Simulation summary

We ran DFT (r2SCAN) on tetragonal ordered MgTe0.5Se0.5 [P4/mmm, no. 123] and found that its bulk modulus is 57 GPa.